Calculated properties

| compound | system | theory | remark | result |
|---|---|---|---|---|
| amorphous TiO2 with 4.1 OH per nm² | reaction O-H* + Si(nPr)(OMe)3 → O-Si(nPr)(OMe)2* + MeOH (Si(nPr)(OMe)3 = trimethoxy(propyl)silane), 1.46 nm² cell, gas at 10 Pa | transition-state theory on r²SCAN+rVV10 | this method missed its lab check on sticking probabilities; one patch of a glass that a learned potential made; the saddle covers only part of the step; the saddle may be that of another motion; with estimated vibrations | Arrhenius Ea of the reaction from the adsorbed state at 250 °C 0.64 eV; log10(A / s⁻¹) for the reaction from the adsorbed state at 250 °C 10.8; log10[k(250 °C)/s⁻¹] for the adsorbed precursor state reacting 4.6; base-10 logarithm of the reverse rate coefficient in s⁻¹ at 250 °C 12.2; log10 of the probability of reaction per gas-surface collision at 250 °C -3.4 |
| amorphous MoO3 with 4.1 OH/nm² (model of the native oxide on Mo) | reaction [C4H9O3P]H* + HfCl4 → [C4H9O3P]HfCl3* + HCl at a full inhibitor layer of butylphosphonic acid (bound by BuPO3H2 + OH* → PC4H10O3* + H2O; 3.4 per nm²), in-plane cell area 1.46 nm², pressure of the gas 10 Pa | transition-state theory on rev-vdW-DF2//r²SCAN+rVV10 | not checked against measurements; a structure isn't fully relaxed; from a constrained structure, not a true saddle; one patch of a glass that a learned potential made; with estimated vibrations | Arrhenius Ea of the reaction from the adsorbed state at 250 °C 0.23 eV; log10[k(250 °C)/s⁻¹] for the adsorbed precursor state reacting 10.9 |
| a-Si3N4 slab terminated by NH2 (4.3 nm⁻²) and NH (4.3 nm⁻²) | reaction NH2* + MeSH → SMe* + NH3 (MeSH = methanethiol), in-plane cell area 1.16 nm², pressure of the gas 10 Pa | transition-state theory on ωB97M-V//r²SCAN+rVV10 | r2SCAN+rVV10 missed its lab check on sticking probabilities; its edge-sharing tetrahedra may be unusually reactive; one patch of a glass that a learned potential made; the slab has a lower form | Arrhenius Ea of the reaction from the adsorbed state at 250 °C 1.20 eV; log10[k(250 °C)/s⁻¹] for the adsorbed precursor state reacting 0.2; base-10 logarithm of the reverse rate coefficient in s⁻¹ at 250 °C -0.1; log10 of the probability of reaction per gas-surface collision at 250 °C -11.2 |
| bare (100) face of TiN | reaction MoCl5 → MoCl4* + Cl* at a full inhibitor layer of benzenethiol (bound by PhSH → C6H5S* + ½ H2; 2.8 per nm²), less one molecule per cell,, in-plane cell area 1.78 nm², pressure of the gas 10 Pa | transition-state theory on optB88-vdW//r²SCAN+rVV10 | not checked against measurements; an unconfirmed saddle; the inhibitors move aside, over an unknown barrier; with estimated vibrations | Arrhenius Ea of the reaction from the adsorbed state at 400 °C 1.11 eV; log10[k(400 °C)/s⁻¹] for the adsorbed precursor state reacting 4.9; base-10 logarithm of the reverse rate coefficient in s⁻¹ at 400 °C 9.8; log10 of the site-normalized forward reaction rate in s⁻¹ at 400 °C, treating the reaction as irreversible 4.0 |
| amorphous SiO2 with 4.1 OH per nm² | reaction O-H* + Ru(tmm)(CO)3 → O-Ru(CO)3(tmm·H)* (Ru(tmm)(CO)3 = tricarbonyl(trimethylenemethane)ruthenium) at a full inhibitor layer of (dimethylamino)trimethylsilane (bound by SiMe3(NMe2) + H* → SiC3H9* + C2H7N; 2.8 per nm²), 1.45 nm² cell, gas at 10 Pa | transition-state theory on ωB97M-V//r²SCAN+rVV10 | not checked against measurements; an unconfirmed saddle; one patch of a glass that a learned potential made; the slab has a lower form; with estimated vibrations | Arrhenius Ea of the reaction from the adsorbed state at 250 °C 2.70 eV; log10[k(250 °C)/s⁻¹] for the adsorbed precursor state reacting -14.1; base-10 logarithm of the reverse rate coefficient in s⁻¹ at 250 °C 4.2; log10 of the site-normalized forward reaction rate in s⁻¹ at 250 °C, treating the reaction as irreversible -22.8 |
| Si(100)-(2×1), with one H on each dimer atom | reaction Si-H* + Ru(EtCp)(dmpd) → Si-Ru(EtCp)* + Hdmpd (Ru(EtCp)(dmpd) = (2,4-dimethylpentadienyl)(ethylcyclopentadienyl)ruthenium), 1.18 nm² cell, gas at 10 Pa | transition-state theory on r²SCAN+rVV10 | this method missed its lab check on sticking probabilities; crowded by its periodic images | Arrhenius Ea of the reaction from the adsorbed state at 250 °C 1.57 eV; log10(A / s⁻¹) for the reaction from the adsorbed state at 250 °C 13.3; log10[k(250 °C)/s⁻¹] for the adsorbed precursor state reacting -1.9; base-10 logarithm of the reverse rate coefficient in s⁻¹ at 250 °C -0.1; log10 of the probability of reaction per gas-surface collision at 250 °C -14.6 |
| amorphous Al2O3 with 7.2×10¹⁴ OH/cm² | reaction O-H* + PCl3 → O-PCl2* + HCl, in-plane cell area 1.11 nm², pressure of the gas 10 Pa | transition-state theory on r²SCAN+rVV10 | this method missed its lab check on sticking probabilities; a lower path may exist; includes a surface proton's move; one patch of a glass that a learned potential made; other bonds change too; the slab has a lower form | Arrhenius Ea of the reaction from the adsorbed state at 250 °C 0.83 eV; log10(A / s⁻¹) for the reaction from the adsorbed state at 250 °C 12.0; log10[k(250 °C)/s⁻¹] for the adsorbed precursor state reacting 4.0 |
| bare Ru(0001) | reaction [C2H2N3]H* + HfCl4 → [C2H2N3]HfCl3* + HCl at a full inhibitor layer of 1,2,4-triazole (bound by triazole → C2H3N3*; 3.8 per nm²), 1.57 nm² cell, gas at 10 Pa | transition-state theory on optB88-vdW//r²SCAN+rVV10 | not checked against measurements; from a constrained structure, not a true saddle; the true top may be higher; with estimated vibrations | Arrhenius Ea of the reaction from the adsorbed state at 250 °C 1.64 eV; log10[k(250 °C)/s⁻¹] for the adsorbed precursor state reacting -2.7; log10 of the probability of reaction per gas-surface collision at 250 °C 0.0 |
| amorphous Ta2O5 with 4.7×10¹⁴ OH/cm² | reaction [C4H9O3P]H* + Ru(EtCp)2 → [C4H9O3P]Ru(EtCp)* + EtCpH (Ru(EtCp)2 = bis(ethylcyclopentadienyl)ruthenium) at a full inhibitor layer of butylphosphonic acid (bound by BuPO3H2 + OH* → PC4H10O3* + H2O; 4.7 per nm²), less one molecule per cell,, in-plane cell area 1.27 nm², pressure of the gas 10 Pa | transition-state theory on ωB97M-V//r²SCAN+rVV10 | not checked against measurements; from a constrained structure, not a true saddle; one patch of a glass that a learned potential made; the reference layer relaxed to a lower form; the slab has a lower form; with estimated vibrations | Arrhenius Ea of the reaction from the adsorbed state at 250 °C 1.25 eV; log10[k(250 °C)/s⁻¹] for the adsorbed precursor state reacting 0.0; base-10 logarithm of the reverse rate coefficient in s⁻¹ at 250 °C 12.7; log10 of the probability of reaction per gas-surface collision at 250 °C -17.3 |
| bare Cu(111) | reaction HfCp(OMe)3 → C8H13HfO3* + H* (by C-H scission; HfCp(OMe)3 = (cyclopentadienyl)trimethoxohafnium), 0.88 nm² cell, gas at 10 Pa | transition-state theory on optB88-vdW//r²SCAN+rVV10 | r2SCAN+rVV10 missed its lab check on sticking probabilities; crowded by its periodic images; with estimated vibrations | Arrhenius Ea of the reaction from the adsorbed state at 250 °C 1.30 eV; log10[k(250 °C)/s⁻¹] for the adsorbed precursor state reacting -0.2; base-10 logarithm of the reverse rate coefficient in s⁻¹ at 250 °C 3.8; log10 of the probability of reaction per gas-surface collision at 250 °C -11.0 |
| OH-covered Cu2O(100) (5.6 bridging OH per nm²), a model for native Cu oxide | reaction O-H* + HfCl4 → O-HfCl3* + HCl, in-plane cell area 1.43 nm², pressure of the gas 10 Pa | transition-state theory on optB88-vdW//r²SCAN+rVV10 | r2SCAN+rVV10 missed its lab check on sticking probabilities; with estimated vibrations | Arrhenius Ea of the reaction from the adsorbed state at 250 °C 0.80 eV; log10[k(250 °C)/s⁻¹] for the adsorbed precursor state reacting 5.5; base-10 logarithm of the reverse rate coefficient in s⁻¹ at 250 °C 12.5; log10 of the probability of reaction per gas-surface collision at 250 °C 0.0 |
| bare (111) face of platinum | reaction Ru(dmbd)(CO)3 → Ru(dmbd)(CO)2* + CO* (Ru(dmbd)(CO)3 = tricarbonyl(2,3-dimethylbutadiene)ruthenium), in-plane cell area 1.07 nm², pressure of the gas 10 Pa | transition-state theory on r²SCAN+rVV10 | this method missed its lab check on sticking probabilities; its electronic state is in doubt; the adsorbed molecule has a nearly broken bond | Arrhenius Ea of the reaction from the adsorbed state at 250 °C 0.12 eV; log10(A / s⁻¹) for the reaction from the adsorbed state at 250 °C 12.9; log10[k(250 °C)/s⁻¹] for the adsorbed precursor state reacting 11.8 |
| bare (110) face of tungsten | reaction C6H9* + H2O → hexyne + OH* at a full inhibitor layer of 3-hexyne (bound by hexyne → C6H9* + ½ H2; 3.4 per nm²), in-plane cell area 1.48 nm², pressure of the gas 10 Pa | transition-state theory on r²SCAN+rVV10 | this method missed its lab check on layers' densities and losses | Arrhenius Ea of the reaction from the adsorbed state at 250 °C 0.11 eV; log10(A / s⁻¹) for the reaction from the adsorbed state at 250 °C 12.4; log10[k(250 °C)/s⁻¹] for the adsorbed precursor state reacting 11.3; base-10 logarithm of the reverse rate coefficient in s⁻¹ at 250 °C 4.8; kB T² d ln k_des/dT for the gaseous product at 250 °C 3.46 eV; log10 of the pre-exponential factor for product desorption in s⁻¹ at 250 °C 20.4 |
| bare Mo(110) | reaction CH3S* + H2 → MeSH + H* at a full inhibitor layer of methanethiol (bound by MeSH → CH3S* + ½ H2; 7.8 per nm²), 1.54 nm² cell, gas at 10 Pa | transition-state theory on r²SCAN+rVV10 | this method missed its lab check on layers' densities and losses | Arrhenius Ea of the reaction from the adsorbed state at 250 °C 0.94 eV; log10(A / s⁻¹) for the reaction from the adsorbed state at 250 °C 8.7; log10[k(250 °C)/s⁻¹] for the adsorbed precursor state reacting -0.4; base-10 logarithm of the reverse rate coefficient in s⁻¹ at 250 °C 11.9; log10 of the probability of reaction per gas-surface collision at 250 °C -12.4 |
| amorphous HfO2 with 6.7×10¹⁴ OH/cm² | reaction [C4H9O3P]H* + MoO2Cl2 → [C4H9O3P]MoO2Cl* + HCl at a full inhibitor layer of butylphosphonic acid (bound by BuPO3H2 + OH* → PC4H10O3* + H2O; 3.3 per nm²), in-plane cell area 1.19 nm², pressure of the gas 10 Pa | transition-state theory on r²SCAN+rVV10 | not checked against measurements; an unconfirmed saddle; one patch of a glass that a learned potential made; with estimated vibrations | Arrhenius Ea of the reaction from the adsorbed state at 400 °C 0.74 eV; log10(A / s⁻¹) for the reaction from the adsorbed state at 400 °C 13.3; log10[k(400 °C)/s⁻¹] for the adsorbed precursor state reacting 7.8; base-10 logarithm of the reverse rate coefficient in s⁻¹ at 400 °C 10.7; log10 of the probability of reaction per gas-surface collision at 400 °C -5.0 |
| hydroxylated m-ZrO2(-111) with 4.5 bridging OH/nm² | reaction O-H* + MoCl5 → O-MoCl4* + HCl at a full inhibitor layer of acetylacetone (enol) (bound by Hacac + OH* → C5H7O2* + H2O; 3.0 per nm²), in-plane cell area 1.33 nm², pressure of the gas 10 Pa | transition-state theory on rev-vdW-DF2//r²SCAN+rVV10 | not checked against measurements; an unconfirmed saddle; the adsorbed precursor is ionized, so this holds only at about one per cell; with estimated vibrations | Arrhenius Ea of the reaction from the adsorbed state at 400 °C 2.01 eV; log10[k(400 °C)/s⁻¹] for the adsorbed precursor state reacting -2.6 |